formula, space group, case, method, remark, result
hydroxylated α-Al2O3(0001) with a bridging OH density of 15.3 nm⁻², -, "band of the rock of CH3 bonded to Al (the higher in wavenumber of 2 such; 2 modes per cell) at the reacting site after the step O-SiMe3* + AlMe3 → O-AlMe2* + SiMe4 (earlier: SiMe3(NMe2) binds at O-H and loses NMe2 as HNMe2), cell covering 1.4 square nanometres", r²SCAN+rVV10, such values missed their lab check in r2SCAN+rVV10; the product may have lower forms, "lowest harmonic frequency in the band 712 cm⁻¹; max. harmonic freq. in the band 740 cm⁻¹; harmonic frequency (E ⊥ surface) 712 cm⁻¹; IR frequency in the harmonic approximation, with the E-field along the surface 728 cm⁻¹"
wurtzite ZnO with Ce on 4.17% of the cation sites and compensating vacancies on 4.17% of the cation sites, -, "stress-free, one quasi-random Zn44Ce2O48 cell", r²SCAN+rVV10, not checked against measurements, static k value perpendicular to the c-axis at fixed strain 10.32; static dielectric constant along c at fixed strain 11.00
In2O3 (Ia-3) doped with phosphorus to 9.5×10²⁰ cm⁻³ (3.12% of the indium sites), -, "neutral dopant in a periodic supercell, site coordinated by 6 O, undoped r2SCAN lattice parameters, site symmetry 2, without SOC", HSE06 on r²SCAN geometries, not checked against measurements, rigid-band EF − E_CBM of the pure host at equal electron concentration 1.708 eV; rigid-band density of states at the Fermi level of the undoped host at the same electron concentration 2.3e+21 per eV per cm³
"ZnTe:Cl (F-43m, N_Cl = 5.6×10²⁰ cm⁻³, 3.12% of Te sites)", -, "periodic doping, neutral charge state, lattice vectors held at pristine r2SCAN+rVV10 values, SOC off", TASK on r²SCAN geometries, the same calculation in HSE06 missed its lab check, Burstein–Moss shift of the undoped host at the same electron concentration in the rigid-band approximation 0.527 eV; optical effective mass for the same electron doping modeled by a rigid Fermi-level shift in the undoped host 0.271 m0; bare plasma energy for the same number of electrons in the rigid bands of the undoped host 1.68 eV
Al(CH3)3 adsorbed on Mo(110) with a precoverage of 4.5 N(CH3)2 nm⁻², -, 1.12 nm² of surface per periodic cell, RPBE//rev-vdW-DF2, "a rough estimate, and no saddle", E_pen through the adlayer (relative to the gas phase) 2.62 eV
Ni(CO)3* fragmentation step giving Ni(CO)2* + CO* on an Ni(111) slab, -, -, harmonic transition-state theory on optB88-vdW//rev-vdW-DF2, the same calculation in rev-vdW-DF2 missed its lab check on barriers; no saddle was found on the path, "log10(k1/s⁻¹), forward step, T = 200 °C 13.0; log10(k1/s⁻¹), forward step, T = 300 °C 13.1; log10(k1/s⁻¹), forward step, T = 400 °C 13.1"
RuF5 adsorbed on Ru(0001) with a precoverage of 5.9 CH3 nm⁻², -, 1.02 nm² of surface per periodic cell, RPBE//rev-vdW-DF2, the same calculation in rev-vdW-DF2 missed its lab check on clean surfaces, E_ads (negative if bound) -2.30 eV; change in adsorption energy relative to the clean surface (positive = weaker binding) 0.52 eV
a-InGaZnO (In:Ga:Zn = 4:2:3), -, "O atom (bonded to 3 In and 1 Ga; 2.76 Å from the defect) at an O vacancy with one H 3.5 Å away (charge -1; as H on metal; the missing O was bonded to 3 In and 1 Zn; the metals nearest to the vacant site are In at 1.9 Å, In at 2.2 Å, In at 2.2 Å, In at 2.4 Å and Zn at 2.9 Å)", LAK on r²SCAN geometries, "such values missed their lab check; a learned potential made the glass; it may ionize in a larger cell; metals trap two of the electrons, and in HSE06 such forms are almost never as stable as charge +1", ¹⁷O NMR quadrupolar coupling parameter C_Q 1.84 MHz
wurtzite GaN, "P6_3mc, #186", "manganese replacing gallium next to lithium replacing gallium, charge -1, Cs symmetry, local vibrational mode: the 5th highest of 7, in a phonon gap", DFT (r2SCAN), -, mode kinetic energy fraction on the defect Li 0.34; fractional contribution to the kinetic energy of the mode from one nitrogen atom located 2.02 Å from the defect lithium 0.20; fractional contribution to the kinetic energy of the mode from one nitrogen atom located 1.99 Å from the defect lithium 0.07; fractional contribution to the kinetic energy of the mode from one nitrogen atom located 2.00 Å from the defect lithium 0.05; polar angle θ of the displacement relative to c (defect Li) 32 degrees
2×2 adatom structure of clean Si(111), -, "band of the scissor of AsH2 bonded to Si (one mode per cell) at the reacting site after the step AsH3(g) → AsH2* + H* (at an adatom and the nearest rest atom (bare Si and bare Si)), cell covering 1.5 square nanometres", r²SCAN+rVV10, not checked against measurements; the product may have lower forms, out-of-plane IR intensity per cell 2.1 km/mol
BeTe, "F-43m, #216", "sheared along [1-10] on (111), cell otherwise free to relax", DFT (r2SCAN), on a k-mesh that may miss the band edges, calculated Eg at 17.5% strain in shear 1.18 eV; calculated Eg at 21% strain in shear 0.96 eV; calculated Eg at 24.5% strain in shear 0.77 eV; calculated Eg at 28% strain in shear 0.58 eV; calculated Eg at 31.5% strain in shear 0.41 eV; calculated Eg at 35% strain in shear 0.26 eV
"Ge(100)-(2×1), with one OH and one H on each dimer, and every OH on the same side of the row", -, "surface Ge atom (bonded to O and 2 Ge, and to C of the adsorbate; 1.5 Å below the adsorbate-free surface's top heavy atom) beside reacted C2H4 (inserted into a surface Ge-Ge bond), coverage 0.78 per nm²", r²SCAN+rVV10, other products may be lower, bonded Ge–O distance 1.81 Å; shortest Ge-Ge bond distance 2.43 Å; longest Ge–Ge bond 2.44 Å; germanium–carbon bond distance to the adsorbate 1.98 Å